Calculated properties

Calculations on an additional C atom in a-Ti47N33O20 (zero-point energy omitted, average of the model structures) with PBEsol on rescaled r2SCAN geometries (remark: not checked against measurements; a site's energy may be too low, if the glass itself settled; a most stable site has a host atom moved to another place, and a lower one may have been missed; an unconverged hop may be higher; the chain of hops may not join up in DFT; for H in metallic glasses such barriers are mostly above the measured ones; a learned potential made the glass) yield a diffusivity activation energy (Ea) of 4.47 eV.
Calculations on an additional S atom in a-Ti37Al27C36 (zero-point energy omitted, average of the model structures) with r2SCAN (remark: not checked against measurements; a site's energy may be too low, if the glass itself settled; a cell of the glass isn't fully settled; the settled glass's own saddles weren't calculated, which makes the barrier unsure; a most stable site has a host atom moved to another place, and a lower one may have been missed; the glass itself settled at a site, which makes this unsure; for H in metallic glasses such barriers are mostly above the measured ones; a learned potential made the glass) yield a diffusivity activation energy (Ea) of 2.24 eV.
With r2SCAN, we obtain for an additional F atom in a-W2C (in one cell, at the highest saddle of the easiest endless path, with nearby atoms W 2.13, W 2.18, W 2.24, C 2.26, C 2.40, W 2.48, W 2.65, W 2.72 Å away, without zero-point energy) (remark: not checked against measurements; a most stable site has a host atom moved to another place, and a lower one may have been missed; for H in metallic glasses such barriers are mostly above the measured ones; a learned potential made the glass) a diffusivity activation energy (Ea) of 2.42 eV.
With PBEsol on rescaled r2SCAN geometries, we obtain for an additional C atom in a-Ta4N5 (in one cell, at the highest saddle of the easiest endless path, with nearby atoms N 1.44, Ta 2.03, Ta 2.16, Ta 2.26, Ta 2.44 Å away, without zero-point energy) (remark: not checked against measurements; a cell of the glass isn't fully settled; the settled glass's own saddles weren't calculated, which makes the barrier unsure; a most stable site has a host atom moved to another place, and a lower one may have been missed; an unconverged hop may be higher; for H in metallic glasses such barriers are mostly above the measured ones; a learned potential made the glass) a diffusivity activation energy (Ea) of 3.25 eV.